Task: estimate the r2SCAN result for Co on W's site at the top of the slip by 1/2[1-11] on (110) in W (Im-3m).
Answer: cobalt Bader net charge at the nearest site to the fault plane -0.20 e, nearest-neighbor distance of Co on the site nearest the fault plane 2.638 angstrom, Bader charge of Co far from the fault -0.10 e, nearest-neighbor distance of Co far from the fault 2.734 angstrom and V_rel (far from the fault) -3.4 Å³

Q: What does r2SCAN give for interstitially incorporated Co in amorphous HfSiO₄ (in charge state +2, mean value across supercells) (remark: a learned potential made the glass)?
A: The Q_Bader(Co) at the saddle point of the migration path is 1.39 e, the M_tot at the migration TS is 3 μB, the nearest-neighbour distance of Co at the migration saddle point is 1.91 angstrom and the strain energy of the glass at the transition state of migration is 2.43 eV.